Computed values

Calculations on K₂TeOF₄ (Cmcm) with PBE+D3 yield an electron effective mass m* of 1.52 m0.
Calculations on the magnesium zinc oxide Mg₃Zn₂O₅ (C2/m) (under biaxial strain of +1.6% in the (001) plane) with PBE yield an electron effective mass m* of 0.27 m0.